{"compound": "chalcopyrite BeN2Si", "method": "LDA", "formation energy from the elements [eV per atom]": -1.6}
{"compound": "WTiS2Se2", "space_group": "R3m", "method": "SCAN+rVV10", "formation energy from the elements [eV per atom]": -1.0}
{"compound": "B3Re", "space_group": "R-3m", "method": "MACE-MPA-0 (machine-learned potential)", "formation energy from the elements [eV per atom]": 0.0}
{"compound": "CO2Ta2W", "space_group": "Amm2", "method": "r2SCAN", "formation energy from the elements [eV per atom]": -1.0}
{"compound": "LaLuO6SiZn", "space_group": "R3", "method": "BEEF-vdW", "formation energy from the elements [eV per atom]": -2.8}
{"compound": "Au5Cu", "space_group": "P4/mmm", "method": "r2SCAN", "formation energy from the elements [eV per atom]": 0.0}
{"compound": "BeCdSSe", "space_group": "Cm", "method": "PBEsol", "formation energy from the elements [eV per atom]": -0.7}
{"compound": "FeIn", "space_group": "P6/mmm", "method": "AM05", "formation energy from the elements [eV per atom]": 0.1}
{"compound": "PdSbV6", "space_group": "Pm-3", "method": "rSCAN", "formation energy from the elements [eV per atom]": -0.1}
{"compound": "Ba2GeSnZn2", "space_group": "P-6m2", "method": "HSE06", "remark": "doubtful: it includes the strain energy of another functional's geometry", "formation energy from the elements [eV per atom]": -0.6}
{"compound": "Hf3NTi", "space_group": "Pm-3m", "method": "rSCAN", "formation energy from the elements [eV per atom]": -0.8}
{"compound": "FMg2N", "space_group": "R-3m", "method": "BLYP", "formation energy from the elements [eV per atom]": -2.0}